{"compound": "trigonal Au4Ga3Sn3", "space_group": "P3m1, No. 156", "system": "neutral Au vacancy (site 1 of 4), supercell size: 40 atoms", "method": "HSE", "N(E) within ~0.4 eV of EF [states/eV per atom]": 0.312}
{"compound": "Rh2PtAl4", "space_group": "C2/m", "method": "TM", "N(E) within ~0.4 eV of EF [states/eV per atom]": 0.293}
{"compound": "U3Ga5", "space_group": "Cmmm", "method": "rVV10", "N(E) within ~0.4 eV of EF [states/eV per atom]": 1.851, "modulus of rigidity (Hill average) [GPa]": 41.54, "aggregate Young's modulus Y (VRH) [GPa]": 108.9, "Poisson's ratio (Hill)": 0.311}
{"compound": "Y2Pt3ZnGa4", "space_group": "P-4m2", "system": "neutral Zn-on-Y antisite, 30-atom cell", "method": "HSE", "N(E) within ~0.4 eV of EF [states/eV per atom]": 0.390}
{"compound": "hexagonal ScTiSnN", "space_group": "P63mc, No. 186", "system": "neutral N vacancy, supercell size: 32 atoms", "method": "OFR2", "N(E) within ~0.4 eV of EF [states/eV per atom]": 0.551}
{"compound": "cubic Pd3Te4", "space_group": "Fd-3m, No. 227", "method": "HSE", "N(E) within ~0.4 eV of EF [states/eV per atom]": 0.439}
{"compound": "hexagonal ScRuGa", "space_group": "P-62m, No. 189", "system": "neutral Ga vacancy (next to 3 Ru and 6 Sc), supercell size: 27 atoms", "method": "DFT-LDA", "N(E) within ~0.4 eV of EF [states/eV per atom]": 0.579}
{"compound": "Ti3C2As", "space_group": "P63/mmc", "method": "GGA-PBEsol", "N(E) within ~0.4 eV of EF [states/eV per atom]": 0.429}
{"compound": "monoclinic Ag3SbTe4", "space_group": "C2/m, No. 12", "system": "Bi-on-Te substitution (next to 4 Ag and 2 Sb), substituted fraction x = 1/12", "method": "r²SCAN", "N(E) within ~0.4 eV of EF [states/eV per atom]": 0.411}
{"compound": "triclinic Co5RhNi5", "space_group": "P1, No. 1", "method": "GGA-PBEsol", "N(E) within ~0.4 eV of EF [states/eV per atom]": 1.203, "spin polarisation of the electronic states near the Fermi level [%]": -53.03, "maximum spin magnetic moment on a single atom [μ_B]": 1.760, "excess enthalpy over a mechanical mixture of P-1 Rh6Ni5 and P-1 Co6Ni5 [meV per atom]": 6.362}
{"compound": "trigonal Hf2NbSe2Te4", "space_group": "P3m1, No. 156", "system": "neutral Se vacancy (site 1 of 2), supercell size: 36 atoms", "method": "optB88-vdW", "N(E) within ~0.4 eV of EF [states/eV per atom]": 0.482}
{"compound": "monoclinic Ba2C2Cl", "space_group": "C2/c, No. 15", "method": "vdW-DF-cx", "remark": "doubtful: the average over energy may be far from the value at the Fermi level itself, and can even change the other way", "N(E) within ~0.4 eV of EF [states/eV per atom]": 0.352}
{"compound": "trigonal GeTe2", "space_group": "P-3m1, No. 164", "method": "r2SCAN+rVV10", "N(E) within ~0.4 eV of EF [states/eV per atom]": 0.546}
{"compound": "tetragonal ScPd5Al4", "space_group": "P4/mmm, No. 123", "system": "Lu-on-Sc substitution, substituted fraction x = 1/4", "method": "GGA-PBEsol", "N(E) within ~0.4 eV of EF [states/eV per atom]": 0.439}
{"compound": "tetragonal VZn2Ga", "space_group": "P4/mmm, No. 123", "method": "r²SCAN", "N(E) within ~0.4 eV of EF [states/eV per atom]": 0.321, "modulus of rigidity (Hill average) [GPa]": 85.37, "aggregate Young's modulus Y (VRH) [GPa]": 211.5, "elastic modulus C11 [GPa]": 238.7, "elastic modulus C12 [GPa]": 89.56, "elastic modulus C13 [GPa]": 80.60}
{"compound": "Ti12InSn3", "space_group": "Pmmm", "system": "neutral Ti vacancy (site 4 of 5), 32-atom cell", "method": "HSE", "N(E) within ~0.4 eV of EF [states/eV per atom]": 1.027}
{"compound": "orthorhombic Fe6B2Si", "space_group": "Immm, No. 71", "system": "neutral Si on the B site (9-fold site), supercell size: 36 atoms", "method": "TM", "N(E) within ~0.4 eV of EF [states/eV per atom]": 0.834, "spin polarisation of the electronic states near the Fermi level [%]": -19.89, "total magnetization of the cell [μ_B]": 37.65, "maximum spin magnetic moment on a single atom [μ_B]": 1.983}
{"compound": "keithconnite (Pd20Te7)", "system": "N-on-Te substitution (12-fold site), substituted fraction x = 1/7", "method": "mBEEF", "N(E) within ~0.4 eV of EF [states/eV per atom]": 0.515}
{"compound": "triclinic Zr6B2CS3", "space_group": "P-1, No. 2", "method": "GGA-PBEsol", "N(E) within ~0.4 eV of EF [states/eV per atom]": 0.334}
{"compound": "tetragonal MnCu3Al4", "space_group": "P4/mmm, No. 123", "system": "neutral Mn vacancy, supercell size: 32 atoms", "method": "r²SCAN", "N(E) within ~0.4 eV of EF [states/eV per atom]": 0.285, "spin polarisation of the electronic states near the Fermi level [%]": -12.99, "total magnetization of the cell [μ_B]": 8.421, "maximum spin magnetic moment on a single atom [μ_B]": 3.045}
{"compound": "orthorhombic GaAl3N2Sb2", "space_group": "Cmm2, No. 35", "system": "S-on-Sb substitution, substituted fraction x = 1/8", "method": "r²SCAN", "N(E) within ~0.4 eV of EF [states/eV per atom]": 0.209}
{"compound": "HfPdZn2", "space_group": "F-43m", "system": "neutral Zn vacancy (next to 4 Hf and 4 Zn), 32-atom cell", "method": "GGA-PBEsol", "N(E) within ~0.4 eV of EF [states/eV per atom]": 0.471}
{"compound": "trigonal Zr3TiAs4", "space_group": "P3m1, No. 156", "system": "neutral As vacancy (site 1 of 4), supercell size: 32 atoms", "method": "r²SCAN", "N(E) within ~0.4 eV of EF [states/eV per atom]": 0.463}
{"compound": "1T'-TaTe2", "system": "P-on-Te substitution (site 2 of 3), substituted fraction x = 1/18", "method": "rVV10", "remark": "doubtful: the cells may differ in a second way, such as a distortion that only some of them made, so their differences needn't come from the stated change", "N(E) within ~0.4 eV of EF [states/eV per atom]": 0.425}